DFT results

We ran PET-OMAD-S (machine-learned potential) on LaAuCdAs2 in P3m1, trigonal and found that its softest optical mode frequency at q = 0 (negative if unstable) is 46.30 cm^-1.
When zinc aluminate spinel in Fd-3m, cubic (applied [001]–[110] shear of +4.5%) is calculated with r2SCAN, the me* is 0.37 m₀.
When CsSr2BiO5 in Immm (on the lattice of RbSr2BiO5) is calculated with HSE06, the computed lowest direct band-gap energy E_dir is 3.001 eV.
When Hf2Nb3MoC4 in P3m1, trigonal is calculated with PET-OMat-S (machine-learned potential), the E_f is -0.40 eV/atom.